r2SCAN meta-GGA run on ordered Ta0.5Nb0.5W3 (010) (Imm2, no. 44), 4.5 Å slab finished: work function = 4.65 eV